{"compound": "diffusion of the N vacancy along the Σ3 (112)[1-10] symmetric tilt grain boundary in rock-salt TiN", "method": "GGA-PBEsol", "remark": "not checked against measurements", "segregation energy from the same defect in bulk TiN (negative if bound) [eV]": -0.44}